DFT results

YNi4As2 (P42/mnm)
functional: r2SCAN
density: 8.10 g/cm³
energy above competing phases: 4 meV/atom
cohesive energy: 4.71 eV/atom
states at Fermi level: 0.73 per eV per atom

MgRh2Sn (Fm-3m)
functional: r2SCAN
density: 9.34 g/cm³
cohesive energy: 4.63 eV/atom
states at Fermi level: 0.403 per eV per atom

UIr2Si2 (P4/nmm)
functional: r2SCAN
density: 13.45 g/cm³
cohesive energy: 6.77 eV/atom
states at Fermi level: 0.636 per eV per atom

BaCaPt2 (Pmmn)
functional: r2SCAN
density: 8.96 g/cm³
cohesive energy: 4.73 eV/atom
states at Fermi level: 0.09 per eV per atom

La5Ni2Ir3 (Immm)
functional: r2SCAN+rVV10
density: 9.61 g/cm³
energy above competing phases: 38 meV/atom
cohesive energy: 5.93 eV/atom
states at Fermi level: 0.57 per eV per atom

PaCo3 (Pm-3m)
functional: r2SCAN
density: 12.50 g/cm³
cohesive energy: 5.28 eV/atom
states at Fermi level: 0.55 per eV per atom

KAg2TaS4 (I-42m)
functional: r2SCAN+rVV10
density: 4.82 g/cm³
energy above competing phases: 28 meV/atom
cohesive energy: 4.33 eV/atom

Li3O(OH) (Ima2)
functional: rev-vdW-DF2
density: 1.78 g/cm³
energy above competing phases: 36 meV/atom